With r2SCAN, we obtain for Ba3Ga3In2 (P63/mmc, No. 194) an intensity reflection coefficient at 450 nm of 53 %, an intensity reflection coefficient at 550 nm of 56 %, an intensity reflection coefficient at 633 nm of 51 % and an intensity reflection coefficient at 650 nm of 51 %.

Calculations on B6MoSc2 (P6/mmm, No. 191) with r2SCAN yield an ε2^inter(3 eV) of 12 and an ε2^inter(5 eV) of 9.5.

Calculations on EuNa3Nb2O12Ti2 (P1, No. 1) with r2SCAN yield an average Na Bader charge of 0.89 e, an average Eu Bader charge of 2.09 e, an average Ti Bader charge of 2.35 e, an average Nb Bader charge of 2.85 e and an average O Bader charge of -1.26 e.

With r2SCAN, we obtain for NaNb10O18 (P21/c, No. 14) an E_form of -2.7 eV/atom.

Calculations on Eu2NbVO6 (P21/c) with r2SCAN+U yield a Eu 5d PDOS per atom integrated over occupied states of 0.9, an occupied Eu 5d band centre relative to the VBM of -5.40 eV, a Eu 4f PDOS per atom integrated over occupied states of 6.7, an occupied Eu 4f band centre relative to the VBM of -0.38 eV, a Nb 4d PDOS per atom integrated over occupied states of 2.6 and an occupied Nb 4d band centre relative to the VBM of -6.35 eV.

With r2SCAN, we obtain for PZT 80/20 (P1, No. 1) an n-type DOS effective mass of 2.3 m_0, a Nc at room temperature of 8.5e+19 cm^-3, a gap to the next-higher conduction band of 0.12 eV, a hole mass of 1.1 m_0, a hole density-of-states effective mass of 1.2 m_0 and a Nv at room temperature of 3.2e+19 cm^-3.

With r2SCAN, we obtain for Ca2In9Ga (P4/mmm) a 3d-projected local density of states at the Fermi level per eV per calcium atom of 0.38, a 5s-projected local density of states at the Fermi level per eV per indium atom of 0.098, a 5p-projected local density of states at the Fermi level per eV per indium atom of 0.32, a 4s-projected local density of states at the Fermi level per eV per gallium atom of 0.17 and a 4p-projected local density of states at the Fermi level per eV per gallium atom of 0.24.

Calculations on Ag3AlSr (Cmcm, No. 63) with r2SCAN yield a 4d-projected local density of states at the Fermi level per eV per strontium atom of 0.54, a 4d-projected local density of states at the Fermi level per eV per silver atom of 0.042 and a 3p-projected local density of states at the Fermi level per eV per aluminum atom of 0.51.

With r2SCAN+U shifted to the HSE06 gap, we obtain for CrAsO4 (Pnma) a zero-frequency electronic refractive index of 1.95, a high-frequency dielectric constant ε∞ of 3.79, a real refractive index (589 nm) of 1.99, a Δn(λ → ∞) of 0.047, a birefringence at 589 nm of 0.051 and a νd of 33.

Calculations on Bi4RbS6 (Cmcm, No. 63) with r2SCAN+rVV10 yield a resistivity × MFP, worst axis of 561 ×10⁻¹⁶ Ω m².

Calculations on BMgNNi (P4/nmm, No. 129) with r2SCAN yield a Ni 3d PDOS per atom integrated over occupied states of 8.8, a band center ε_3d − EF of occupied Ni states of -2.61 eV, a B 2p PDOS per atom integrated over occupied states of 2.3, a band center ε_2p − EF of occupied B states of -5.43 eV, a N 2p PDOS per atom integrated over occupied states of 4.6 and a band center ε_2p − EF of occupied N states of -4.56 eV.

Calculations on sodium thiocarbonate (C2/c, No. 15) with r2SCAN yield a ΔE_hull of 98 meV/atom, a cohesive energy of 3.70 eV/atom and a density of 1.99 g/cm^3.